Computed values

Calculations on TiHfCN in I4₁md, #109 with PET-MAD-S 1.6 (machine-learned potential) yield an atomic volume of 11.0 Å³/atom.